Relaxed structures from a DFT study of P on In's site near the interface of Al2O3 on In-terminated InP(001)

They can include metastable forms and reference structures, such as a clean host or a free molecule. Learned potentials proposed many of the starting structures, and made any amorphous part.

A periodic cell (Al116H4In111O196P97, charge +2), relaxed in HSE06:
524
Lattice="11.8136 11.8136 0 -11.8136 11.8136 0 0.3338 0.4991 31.6408" pbc="T T T"
In -5.435 5.583 0.037
O -4.264 10.593 0.022
O 7.553 10.599 0.019
In -11.433 11.922 0.022
In 0.381 11.92 0.021
In -5.435 17.4 0.03
In 2.686 3.217 0.246
In -0.212 6.18 0.195
In -0.214 17.993 0.197
In -2.831 3.051 0.27
In -2.83 14.865 0.269
In 2.684 15.026 0.252
In -5.838 11.862 0.361
In 5.974 11.861 0.358
In -2.998 9.097 0.647
In 8.813 9.099 0.647
In -8.942 9.091 0.893
In 2.872 9.088 0.887
P 4.465 4.637 1.567
P 4.46 16.452 1.574
P -4.541 7.387 1.724
P 7.271 7.386 1.722
P -1.313 10.659 1.735
P 10.499 10.663 1.732
P -4.44 13.513 1.7
P 7.37 13.513 1.7
P 1.457 1.624 1.806
P -1.514 4.615 1.76
P 1.387 7.387 1.837
P 1.452 13.434 1.812
P -1.516 16.427 1.763
P 1.384 19.205 1.839
P -7.329 10.607 1.988
P 4.482 10.602 1.986
In -0.032 3.11 3.211
In -3.013 6.044 3.244
In 3.051 6.025 3.212
In -0.047 9.056 3.226
In -2.898 12.009 3.164
In 8.914 12.009 3.164
In -0.039 14.92 3.221
In -5.955 14.993 3.157
In 5.852 14.989 3.159
In 3.046 17.843 3.216
In -3.014 17.86 3.247
In -0.047 20.879 3.227
In -5.888 8.935 3.278
In 5.922 8.928 3.279
In -8.907 12.064 3.361
In 2.9 12.053 3.363
P -1.508 1.673 4.732
P 1.515 4.563 4.672
P -1.496 7.529 4.695
P -4.376 10.492 4.658
P 7.435 10.487 4.654
P -7.343 13.511 4.736
P -1.511 13.474 4.744
P 4.463 13.504 4.735
P -4.474 16.385 4.733
P 1.501 16.388 4.673
P 7.335 16.388 4.729
P -1.497 19.352 4.693
P -7.412 7.545 4.763
P 4.404 7.53 4.766
P -10.35 10.488 4.754
P 1.46 10.471 4.759
In 0.023 6.053 6.131
In -5.866 11.967 6.147
In 5.936 11.951 6.141
In 0.022 17.89 6.142
In 2.96 3.129 6.205
In 5.903 6.058 6.216
In -8.875 9.039 6.227
In -2.942 9.024 6.172
In 2.931 9.014 6.229
In 8.872 9.028 6.176
In -0.04 11.959 6.192
In 11.789 11.99 6.179
In -2.979 14.936 6.21
In 2.934 14.931 6.19
In 8.827 14.932 6.2
In 5.897 17.878 6.205
P -1.466 4.596 7.648
P -1.458 16.419 7.649
P 1.476 1.641 7.669
P 4.426 4.587 7.709
P 1.458 7.509 7.689
P -4.432 7.566 7.662
P 7.394 7.554 7.667
P -7.365 10.524 7.665
P -1.477 10.456 7.706
P 4.443 10.499 7.657
P 10.331 10.507 7.678
P -4.429 13.434 7.694
P 1.454 13.441 7.657
P 7.373 13.431 7.679
P 4.391 16.416 7.668
P 1.453 19.375 7.689
In -0.013 3.105 9.129
In -2.94 6.085 9.1
In -5.911 9.035 9.138
In 5.905 9.016 9.13
In 2.919 11.947 9.108
In -8.841 12.001 9.136
In -0.01 14.923 9.133
In 5.853 14.91 9.098
In -2.911 17.909 9.121
In 2.928 17.885 9.139
In 2.948 6.059 9.163
In -0.027 8.946 9.185
In -2.942 11.958 9.155
In 8.859 11.968 9.151
In -5.889 14.936 9.162
In -0.007 20.87 9.165
P 7.318 16.46 10.523
P 4.455 7.514 10.634
P -4.423 10.479 10.638
P 1.462 10.454 10.618
P 7.377 10.487 10.628
P -1.452 13.426 10.634
P 4.369 13.448 10.585
P 10.331 13.464 10.649
P -4.374 16.428 10.608
P 1.445 16.425 10.626
P 4.413 19.362 10.61
P 1.47 22.383 10.649
P 1.458 4.568 10.656
P -1.482 7.44 10.724
P -7.373 13.461 10.655
P -1.459 19.374 10.656
In 5.823 11.944 12.021
In 8.728 14.957 11.951
In 2.92 20.83 12.05
In 3.018 3.189 12.1
In 6.018 6.114 12.1
In 2.917 8.948 12.06
In -2.969 8.989 12.112
In 8.862 9.031 12.105
In -0.003 11.915 12.117
In -5.847 12.01 12.103
In 2.902 14.921 12.063
In -2.903 14.95 12.077
In -0.002 17.883 12.143
In 5.906 17.905 12.08
In 0 5.937 12.22
In 11.823 12.036 12.165
P 7.246 13.535 13.424
P 4.407 10.426 13.505
P -7.367 10.462 13.472
P 4.421 16.401 13.523
P -4.443 7.532 13.631
P 1.452 7.506 13.641
P -1.529 10.459 13.603
P 10.345 10.518 13.597
P 1.458 13.447 13.561
P -4.356 13.493 13.565
P -7.253 16.409 13.556
P -1.437 16.372 13.629
P 1.463 19.411 13.62
P 1.56 1.742 13.697
P -1.703 4.391 13.714
P 7.462 7.565 13.671
In 8.927 12.262 14.777
In 2.943 11.914 14.929
In 3.103 6.088 14.955
In -5.867 9.14 15.015
In 6.012 9.189 15.038
In -8.754 11.911 14.976
In 5.807 14.899 15.028
In 2.995 17.893 14.98
In -3.053 6.011 15.141
In -0.137 8.927 15.086
In -2.87 12.082 15.102
In -0.093 14.77 15.132
In -5.823 14.93 15.076
In -2.913 17.798 15.13
In -0.102 20.782 15.125
P -1.475 2.852 15.312
P 0.615 2.445 15.592
P 1.697 4.312 16.31
P 1.326 10.578 16.396
P 7.468 10.864 16.442
P 4.614 13.144 16.43
P -7.086 13.155 16.438
P 1.644 16.253 16.391
P 1.306 22.514 16.432
P 4.573 7.569 16.514
P -4.492 10.681 16.493
P 4.484 19.404 16.47
P -1.412 7.291 16.682
P -1.305 13.226 16.724
P -4.381 16.341 16.666
P 7.191 16.409 16.655
P -1.375 19.178 16.709
In 2.825 8.974 17.59
In -2.969 9.054 17.639
In 8.877 9.132 17.612
In 2.796 20.836 17.576
In -8.646 14.561 17.713
In 3.093 14.62 17.692
In 0.44 5.791 17.976
In -5.651 6.519 18.027
In -5.452 18.244 17.976
In -2.864 14.679 18.079
In 8.604 14.962 18.145
In 0.487 17.675 18.053
O 1.326 7.657 18.368
In 6.073 12.136 18.429
O 1.341 19.551 18.414
In -5.696 12.122 18.471
O 7.287 8.155 18.596
O -4.547 8.104 18.672
In 1.001 11.751 18.65
In -10.653 11.719 18.781
O 1.584 1.938 18.864
H -1.728 3.604 18.872
O 1.567 13.752 18.86
O 7.787 13.278 19.095
O -9.052 10.366 19.215
O 2.698 10.385 19.165
O -4.026 13.209 19.16
O -7.344 15.163 19.175
O 4.436 15.166 19.165
H -2.15 15.831 19.169
O -3.213 10.223 19.422
O 8.599 10.261 19.424
O 3.463 6.055 19.668
O 4.36 12.557 19.741
O 3.49 17.9 19.679
O 0.665 4.658 19.796
O 5.628 10.289 19.783
O -7.457 12.558 19.758
O 0.682 16.48 19.836
Al 0.801 8.295 19.886
Al 7.114 9.322 19.935
O -6.162 10.285 19.855
Al 0.813 20.138 19.94
Al 4.633 4.852 20.011
O -0.669 9.243 19.976
Al -4.687 9.311 19.977
Al 4.613 16.651 20.027
O 6.116 17.622 20.015
O -5.696 17.658 19.992
O -0.662 21.075 20.008
Al 1.127 2.956 20.224
Al 1.114 14.764 20.229
Al -7.783 10.915 20.345
Al 3.979 10.911 20.285
O -0.195 11.672 20.311
O -0.185 23.504 20.316
Al -1.769 10.716 20.395
Al 10.05 10.725 20.406
O -0.084 7.075 20.846
Al -7.416 14.088 20.774
Al 4.378 14.076 20.762
Al 7.968 13.268 20.942
O -0.073 18.899 20.87
O -0.397 2.514 20.974
O 2.233 8.362 20.961
Al -3.852 13.261 20.966
O -0.41 14.317 20.977
O 2.246 20.187 21.002
Al 3.125 6.863 21.136
O -5.561 14.015 21.147
O 6.258 14.018 21.11
O 2.589 3.018 21.228
O 2.585 14.829 21.232
Al 3.133 18.686 21.159
Al 0.46 5.521 21.339
O -2.288 12.32 21.332
O 9.531 12.336 21.313
O -4.679 8.268 21.448
O 7.131 8.284 21.418
Al 0.46 17.338 21.368
Al -5.611 6.733 21.576
Al 6.202 6.74 21.558
O 8.535 14.941 21.608
O 4.764 15.847 21.611
O -7.046 15.864 21.603
Al -1.027 8.44 21.655
O -3.291 14.919 21.681
Al -1.031 20.263 21.675
O -2.348 9.709 21.789
O 9.46 9.727 21.799
O 3.161 10.692 21.922
Al -0.461 12.672 21.873
Al 11.358 12.688 21.887
O -8.642 10.695 21.958
Al -1.561 3.298 22.093
O 2.109 5.684 22.055
O -4.521 11.969 22.137
O 7.299 11.972 22.107
Al -1.566 15.109 22.099
Al -5.107 15.51 22.135
Al 6.682 15.511 22.117
O 2.12 17.502 22.071
O 4.552 7.007 22.16
O 4.558 18.819 22.18
O -0.906 4.939 22.322
O -7.551 13 22.346
O 4.265 12.992 22.332
O -0.91 16.754 22.339
Al 2.102 9.322 22.492
Al 2.108 21.142 22.529
Al 3.069 4.157 22.601
O 0.286 9.163 22.642
O -10.574 12.784 22.569
O 1.233 12.781 22.561
Al 3.062 15.962 22.615
O -4.876 17.282 22.561
O 6.94 17.269 22.565
O -2.076 7.438 22.702
O -2.087 19.26 22.706
O 0.288 20.983 22.656
Al -3.472 8.64 22.811
Al 8.325 8.649 22.802
Al -5.867 12.915 22.808
Al 5.948 12.902 22.791
Al -2.907 11.5 23.041
Al 8.907 11.494 23.03
Al -8.98 12.16 23.028
Al 2.826 12.152 23.012
O -1.025 11.545 23.291
O 10.788 11.547 23.284
O -0.856 2.325 23.396
O -0.854 14.142 23.406
Al -1.549 6.036 23.62
O -5.321 14.516 23.579
O 6.506 14.504 23.551
Al -1.56 17.855 23.626
O 2.784 8.157 23.691
O 2.787 19.974 23.717
O 1.598 3.804 23.771
O 1.592 15.617 23.775
O 4.141 4.893 23.852
O 4.143 16.7 23.859
Al 1.053 2.104 23.975
Al 3.792 6.689 24.005
O -3.407 10.014 24
O 8.397 10.022 23.997
Al -0.061 10.307 23.986
Al 1.04 13.913 23.967
Al 3.785 18.496 24.021
Al -0.062 22.129 23.997
O -4.319 7.713 24.112
O 7.486 7.723 24.104
O 1.769 10.455 24.131
O 8.779 12.964 24.133
Al -4.449 5.987 24.23
O -3.038 12.963 24.152
Al -4.464 17.81 24.231
O 1.766 22.269 24.152
O -2.836 5.163 24.419
O -2.848 16.989 24.428
O 6.117 12.258 24.545
O 2.769 13.149 24.521
O -9.045 13.151 24.535
O -0.101 6.397 24.563
O -5.704 12.264 24.561
O -0.106 18.216 24.565
Al -4.532 13.572 24.815
Al 7.285 13.569 24.8
Al 1.172 5.154 24.905
Al 1.162 16.966 24.909
O 5.138 6.912 25.103
Al 2.335 9.084 25.138
Al -1.552 13.457 25.072
Al 10.26 13.455 25.069
O 5.133 18.722 25.116
Al 2.334 20.901 25.161
O 0.229 1.473 25.401
O 2.611 5.993 25.428
Al -3.757 8.945 25.432
Al 8.055 8.949 25.429
O -0.838 9.592 25.387
O 0.23 13.29 25.405
Al -6.809 16.642 25.419
Al 5.01 16.644 25.425
O -5.031 16.668 25.435
O 6.789 16.663 25.433
O 2.605 17.802 25.431
O -0.841 21.409 25.392
O -2.39 7.576 25.79
O -5.533 9.586 25.799
O 6.28 9.589 25.797
O -2.393 19.395 25.788
O -1.622 3.326 25.94
Al -3.301 4.119 25.91
Al -0.472 7.809 25.862
O -1.628 15.142 25.944
Al -3.308 15.936 25.911
Al -0.475 19.625 25.867
Al -5.844 11.3 26.033
Al 5.969 11.302 26.025
Al -8.181 13.39 26.064
Al 3.628 13.39 26.053
O -7.282 14.981 26.113
O 4.535 14.979 26.113
O 1.225 8.367 26.277
O -8.184 9.029 26.273
O 3.629 9.029 26.253
O -4.045 14.328 26.279
O 7.773 14.323 26.264
O 1.221 20.181 26.293
Al -6.541 8.221 26.363
Al 5.272 8.223 26.355
O 1.016 4.365 26.488
O -2.114 12.276 26.469
O 9.697 12.276 26.46
O 1.01 16.18 26.493
O -7.309 11.979 26.718
O 4.505 11.984 26.708
Al -1.531 10.529 26.891
Al 10.28 10.531 26.895
Al 0.695 1.058 27.02
O -3.173 9.697 26.988
O 8.639 9.7 26.987
Al 0.695 12.871 27.021
O 4.544 5.447 27.133
O 4.541 17.258 27.137
Al -0.444 3.652 27.247
Al 2.644 5.187 27.164
O -0.646 6.571 27.187
O 0.228 11.237 27.216
Al 2.64 16.997 27.167
O -0.652 18.385 27.189
O 0.226 23.053 27.219
Al -2.412 6.614 27.267
O -5.039 7.498 27.346
O 6.778 7.499 27.338
O -9.485 13.395 27.3
O 2.33 13.394 27.296
Al -0.449 15.463 27.251
Al -2.418 18.43 27.265
O -4.965 12.104 27.376
O 6.847 12.106 27.369
O -3.065 5.001 27.458
O -3.069 16.817 27.46
Al 2.582 8.273 27.625
Al -3.425 13.022 27.566
Al 8.387 13.021 27.559
Al 2.581 20.083 27.641
Al -7.003 15.567 27.879
Al 4.809 15.565 27.88
O -0.352 2.058 28.049
O 2.046 6.584 28.107
O -0.349 13.87 28.054
O 2.042 18.393 28.113
O 4.427 7.889 28.153
O 4.425 19.694 28.166
Al 5.746 6.321 28.26
Al 5.741 18.134 28.267
O 3.065 3.914 28.391
Al -3.897 8.758 28.374
Al 7.916 8.76 28.372
O -0.896 9.385 28.388
O 3.063 15.723 28.391
O -0.898 21.2 28.39
Al 0.385 6.188 28.536
Al -6.495 12.35 28.491
Al 5.319 12.351 28.486
Al 0.38 17.999 28.537
O -6.983 14.017 28.604
O 4.831 14.017 28.607
O -5.518 16.407 28.572
O 6.295 16.406 28.572
O -3.024 14.422 28.743
O 8.784 14.421 28.737
O -0.129 4.504 28.821
O -2.79 7.372 28.763
O 2.003 9.639 28.76
Al 0.389 10.47 28.771
O -0.133 16.316 28.825
O -2.793 19.188 28.762
O 2.001 21.453 28.769
Al 0.389 22.285 28.774
Al -8.802 13.865 28.936
Al 3.011 13.861 28.932
Al -3.815 15.986 28.922
Al 7.997 15.986 28.921
O -5.295 9.69 29.038
O 6.518 9.692 29.034
O -2.769 12.023 29.012
O 9.047 12.021 29.003
O -8.161 12.045 29.289
O 3.654 12.041 29.282
Al -1.42 13.156 29.369
Al 10.393 13.158 29.366
Al -6.538 8.592 29.577
Al 5.275 8.593 29.568
Al -1.57 8.332 29.728
Al -1.572 20.146 29.729
O -0.105 7.162 29.828
O -0.165 11.81 29.846
O 11.647 11.812 29.846
O -0.108 18.975 29.829
O -3.023 9.479 29.891
O 8.79 9.481 29.891
Al -8.794 10.582 29.895
Al 3.019 10.579 29.889
Al -4.024 10.998 29.874
Al 7.79 11 29.871
O -5.46 12.159 29.95
O 6.354 12.16 29.946
O -5.886 6.982 29.977
O 5.926 6.983 29.968
O 1.689 2.213 30.132
O 1.692 14.024 30.133
Al 0.486 3.508 30.179
Al 0.488 15.318 30.18
O -3.714 4.735 30.641
O -7.677 9.391 30.595
O 4.136 9.388 30.589
O -3.713 16.551 30.64
O -0.992 2.53 30.733
O -0.989 14.341 30.738
H -7.593 14.768 30.868
H 4.223 14.764 30.879
O 1.232 4.722 31.233
O 1.232 16.532 31.236
O -9.761 10.854 31.327
O 2.053 10.852 31.322
O -1.349 8.249 31.514
O -1.352 20.062 31.515
